Simulation summary

crystal; case; method; remark; result
oxygen vacancy in amorphous indium–gallium–zinc oxide (In:Ga:Zn atomic ratio 1:2:1); site-averaged value; HSE06 hybrid DFT; "a learned potential made the glass; probably too shallow; leaves out levels buried in the valence band, so may be too shallow"; filled Kohn-Sham defect level relative to the conduction band minimum (charge 0) -1.76 eV
interstitial H in amorphous In-Zn oxide (In:Zn = 1:5); mean over sites; HISS; "a learned potential made the glass; not checked against measurements; leaves out levels buried in the valence band, so may be too shallow; some of its traps are shallow in r2SCAN, and may ionise in a larger cell"; filled Kohn-Sham defect level relative to the conduction band minimum (charge -1, as a hydroxyl beside two trapped electrons) -1.00 eV